According to r2SCAN+rVV10, CdSnAt4 (P21/m) has a harmonic mean of the directional hole effective masses of 0.669 m_0, a shear modulus (VRH average) of 7.79 GPa, a Young's modulus (Voigt–Reuss–Hill average) of 20.25 GPa, a formation energy referenced to the R-3m phases of CdAt₂ and SnAt₂ of 9.649 meV per atom and a Hill-averaged Poisson ratio of 0.300.
According to GAM, BaGeAs₂ (No. 122) (remark: doubtful: the gap is so narrow that the bands may be inverted) has a harmonic mean of the directional hole effective masses of 0.243 m_0.
At the SG4 level, PbCsAs (No. 160) shows a harmonic mean of the directional hole effective masses of 0.377 m_0.
At the r2SCAN level, Lu₂Ba₃O₆ (No. 139) shows a harmonic mean of the directional hole effective masses of 1.551 m_0.
According to HSE06+D3, In₄Sb₄Se₃S (No. 8) has a harmonic mean of the directional hole effective masses of 0.871 m_0 and a formation energy referenced to the Pm phases of InSbSe and InSbS of -0.477 meV per atom.
At the SCAN+rVV10 level, an atomically thin sheet of TeSe₂ (No. 5) (5 layers) shows a harmonic mean of the directional hole effective masses of 0.291 m_0.
According to r2SCAN+rVV10, Pb6Se2SBr6 (C2/m) has a harmonic mean of the directional hole effective masses of 0.523 m_0 and a formation energy referenced to the R-3m phases of Pb₂SeBr₂ and Pb₂SBr₂ of 1.467 meV per atom.
At the r2SCAN+rVV10 level, an atomically thin sheet of SnGeS₃ (No. 14) (1 layer) shows a harmonic mean of the directional hole effective masses of 1.866 m_0.
According to r2SCAN+D3(BJ), an atomically thin sheet of Ga₂TeSe (No. 62) (1 layer) (remark: doubtful) has a harmonic mean of the directional hole effective masses of 2.767 m_0.
At the r2SCAN+D3(BJ) level, Al₆P₅Sb (No. 5) (remark: doubtful) shows a harmonic mean of the directional hole effective masses of 0.346 m_0.
According to r2SCAN, Sr2AsBr (I41/amd) has a harmonic mean of the directional hole effective masses of 0.641 m_0, a shear modulus (VRH average) of 21.21 GPa, a Young's modulus (Voigt–Reuss–Hill average) of 51.90 GPa, a single-crystal elastic constant C11 of 87.66 GPa, a single-crystal elastic constant C12 of 14.92 GPa and a single-crystal elastic constant C13 of 13.22 GPa.
According to mBJ, Zn₃MgCd₄O₈ (No. 1) has a harmonic mean of the directional hole effective masses of 1.010 m_0.
At the rVV10 level, an atomically thin sheet of Te₂As₂S (No. 166) (2 layers) shows a harmonic mean of the directional hole effective masses of 0.300 m_0.
At the rSCAN level, AlGa₂ScN₄ (No. 6) (remark: doubtful) shows a harmonic mean of the directional hole effective masses of 0.659 m_0.
At the r2SCAN+D3(BJ) level, an atomically thin sheet of bismuth sulfobromide (BiSBr) (No. 11) (1 layer) shows a harmonic mean of the directional hole effective masses of 1.016 m_0.
At the PBEsol level, Ti2GeO6 (C222) (remark: doubtful) shows a harmonic mean of the directional hole effective masses of 2.283 m_0.
At the r2SCAN level, Sc4In4Te3Se5 (Cm) shows a harmonic mean of the directional hole effective masses of 0.511 m_0.
At the HISS level, Al₄Lu₃LaO₁₂ (No. 229) shows a harmonic mean of the directional hole effective masses of 0.756 m_0.
At the PBEsol+D3(BJ) level, Li₉Sb₂As (No. 71) shows a harmonic mean of the directional hole effective masses of 0.292 m_0 and a formation energy referenced to the Fm-3m phases of Li₃Sb and Li₃As of 5.460 meV per atom.
According to r2SCAN, Ag₂Y₂S₂TeSe (No. 1) has a harmonic mean of the directional hole effective masses of 0.473 m_0, a shear modulus (VRH average) of 28.00 GPa, a Young's modulus (Voigt–Reuss–Hill average) of 73.00 GPa, a formation energy referenced to the P21 phases of YAgSSe and YAgSTe of 5.278 meV per atom, a Hill-averaged Poisson ratio of 0.304 and a polycrystalline longitudinal sound velocity of 4.195 km/s.
According to LDA, Pb₆TeSe₃Br₄ (No. 1) has a harmonic mean of the directional hole effective masses of 0.439 m_0.
According to r2SCAN, ZnCdMg₂O₄ (No. 156) has a harmonic mean of the directional hole effective masses of 1.126 m_0.
According to PBEsol, strontium pyrophosphate (Sr₂P₂O₇) (No. 12) has a harmonic mean of the directional hole effective masses of 2.672 m_0, a shear modulus (VRH average) of 26.59 GPa, a Young's modulus (Voigt–Reuss–Hill average) of 71.93 GPa, a Hill-averaged Poisson ratio of 0.353 and a polycrystalline longitudinal sound velocity of 5.692 km/s.
At the HISS level, a sheet of CdMn2Br6 (P-31m) (1 layer) (remark: doubtful) shows a harmonic mean of the directional hole effective masses of 0.787 m_0.
According to PBEsol, YBO₂Se (No. 36) (remark: doubtful) has a harmonic mean of the directional hole effective masses of 0.670 m_0.
At the SCAN+rVV10 level, PtHf₄S₁₀ (No. 12) shows a harmonic mean of the directional hole effective masses of 0.899 m_0.
At the PBEsol level, Zn₂Be₂TeS₃ (No. 8) shows a harmonic mean of the directional hole effective masses of 0.338 m_0, a shear modulus (VRH average) of 37.94 GPa, a Young's modulus (Voigt–Reuss–Hill average) of 97.14 GPa, a highest Gamma-point phonon wavenumber of the calculated cell of 527.1 cm^-1, a formation energy referenced to the R3m phases of BeZnTe₂ and BeZnS₂ of 98.61 meV per atom and a Hill-averaged Poisson ratio of 0.280.
At the r2SCAN level, Sn₃Si₃N₈ (No. 9) (remark: doubtful) shows a harmonic mean of the directional hole effective masses of 1.471 m_0.
According to PBEsol, MoMgN₂ (No. 194) has a harmonic mean of the directional hole effective masses of 0.408 m_0.
According to r2SCAN+rVV10, In₂Ni₄TiZr₃Sb₂ (No. 5) (remark: doubtful) has a harmonic mean of the directional hole effective masses of 1.162 m_0.
At the r2SCAN+D3(BJ) level, an atomically thin sheet of silicon diselenide (SiSe₂) (No. 115) (3 layers) shows a harmonic mean of the directional hole effective masses of 0.518 m_0.
At the mBJ level, Mg₃S₂Se (No. 8) shows a harmonic mean of the directional hole effective masses of 0.896 m_0.